{"compound": "removal of one neutral hydrogen atom from GeH₂(NH₃)⁺ in vacuum to leave GeH(NH₃)⁺", "method": "ωB97M-V//ωB97X-D3(BJ)", "remark": "not checked against measurements", "energy change on dissociation at 0 K [eV]": 1.91}
{"compound": "gas-phase dissociation SiMe2(NH2)⁻ → SiMe(NH2) + CH3⁻", "method": "ωB97M-V//ωB97X-D3(BJ)", "remark": "not checked against measurements", "energy change on dissociation at 0 K [eV]": 2.74}
{"compound": "fragmentation pathway [SnHBr]⁺ → SnBr + [H]⁺ (gas phase)", "method": "ωB97M-V//ωB97X-D3(BJ)", "remark": "not checked against measurements", "energy change on dissociation at 0 K [eV]": 7.01}
{"compound": "gas-phase dissociation SnH2(PH3)⁻ (in loosely held pieces) → SnH(PH3)⁻ (as loosely held pieces) + H", "method": "ωB97M-V//ωB97X-D3(BJ)", "remark": "not checked against measurements; a ground state's spin is unsure", "energy change on dissociation at 0 K [eV]": 2.64}
{"compound": "reaction LaO(OH)⁺(g) → LaO(g) + OH⁺(g)", "method": "ωB97M-V//ωB97X-D3(BJ)", "remark": "not checked against measurements", "energy change on dissociation at 0 K [eV]": 9.74}
{"compound": "gas-phase dissociation MnMe⁺ → Mn + CH3⁺", "method": "ωB97M-V//ωB97X-D3(BJ)", "remark": "not checked against measurements", "energy change on dissociation at 0 K [eV]": 4.33}
{"compound": "gas-phase dissociation AlHEt2⁻ → AlHEt + C2H5⁻", "method": "ωB97M-V//ωB97X-D3(BJ)", "remark": "not checked against measurements; the ion is at best metastable", "energy change on dissociation at 0 K [eV]": 3.56}
{"compound": "HfH₂F⁻ + F dissociation channel of isolated HfH₂F₂⁻", "method": "ωB97M-V//ωB97X-D3(BJ)", "remark": "not checked against measurements", "energy change on dissociation at 0 K [eV]": 6.95}